Computed values

a (102)-oriented AgSrSF surface [P4/nmm] (terminated by AgF over S) was studied in DFT (r2SCAN), where its filled surface-state position with respect to the VB maximum equals 0.50 eV and its scalar surface stress ½ Tr f (positive if tensile) equals 0.6 N/m.